Simulation summary

MACE-MPA-0 (machine-learned potential) predicts that the (100) surface of Pb₄SnSe₅ in I4/mmm, no. 139 (slab thickness = 8.6 Å) has a surface energy σ of 0.21 J/m^2.

WC gives the (11-20) surface of MgCd4Se3Te2 in R3m (8.8 Å film) (remark: doubtful: it includes the strain energy of another functional's geometry) a surface energy σ of 0.32 J/m^2.

PET-MAD-S 1.6 (machine-learned potential) gives the (11-20) surface of Nb2C in P-3m1 (7.8 Å film) a surface energy σ of 3.29 J/m^2.

DFT-PBE predicts that the (010) surface of ordered Sn₀.₅Ge₀.₅O₂ in Cmmm, no. 65 (slab thickness = 10.0 Å) has a surface energy σ of 1.01 J/m^2.